| Crystal | Space group | Case | Functional | Remark | Result |
|---|---|---|---|---|---|
| BaCdTiSe4 | P21/m | -1% biaxial strain in the (100) plane | MACE-MPA-0 (machine-learned potential) | doubtful: it relaxed to a cell whose proportions differ from the given one's by over 8% | E(ε) − E(0) 0.423 meV/atom; half-trace of the in-plane stress tensor (compression negative) -0.214 GPa |
| MoN | P63/mmc | uniaxial strain ε = +1.6% along [1-100] | PET-OMat-S (machine-learned potential) | - | E(ε) − E(0) 3.654 meV/atom; σ (uniaxial, tension positive) 7.200 GPa |
| C4H8N2O2Se | P-1 | biaxially strained by -1% in the (010) plane | rVV10 | - | E(ε) − E(0) 0.171 meV/atom; half-trace of the in-plane stress tensor (compression negative) -0.277 GPa |
| SnBa6O8 | Fm-3m | biaxially strained by -1.5% in the (001) plane | PET-MAD-S 1.6 (machine-learned potential) | - | E(ε) − E(0) 4.657 meV/atom; half-trace of the in-plane stress tensor (compression negative) -2.463 GPa |